{"formula": "ZrGeF6", "sg": "R3", "xc": "r2SCAN", "calculated least direct gap [eV]": 5.53}
{"formula": "RbAg7S4", "sg": "P4/n", "xc": "HSE06", "calculated least direct gap [eV]": 1.23}
{"formula": "CsGaSbBr7", "sg": "Pnma", "xc": "r2SCAN+rVV10", "calculated least direct gap [eV]": 3.29}
{"formula": "TaSeF3", "sg": "Cc", "xc": "HSE06", "calculated least direct gap [eV]": 3.01}
{"formula": "Pb2YOF5", "sg": "Imm2", "xc": "PBEsol", "calculated least direct gap [eV]": 3.80}
{"formula": "Li2GeSiO5", "sg": "P1", "xc": "HSE06", "calculated least direct gap [eV]": 5.83}
{"formula": "Na2ZrSe3", "sg": "C2/m", "xc": "HSE06", "calculated least direct gap [eV]": 2.26}
{"formula": "Na2MgSiO4", "sg": "Pna21", "xc": "r2SCAN", "calculated least direct gap [eV]": 4.60}